DFT results

[LDA] In4GaAl3Sb8 in R3m, Si on the In site (site 1 of 2), substitution level 1/8 (remark: doubtful: it includes the strain energy of another functional's geometry): substitution energy = 1.17 eV
[r2SCAN] Cr3Si-type Ti3Pt, Ir on the Pt site, substitution level 1/8: substitution energy = 0.31 eV